Computed values

## O-vacancy defect close to the Al2O3 (amorphous)/ZnO(11-20) heterointerface, distance from interface 1 into ZnO = 2.3 Å, 4 bonds to Zn
r2SCAN meta-GGA results
remark: one site in one model; the same calculation in HSE06 missed its lab check
energy of the +2/0 transition level relative to the valence-band edge of ZnO: 1.23 eV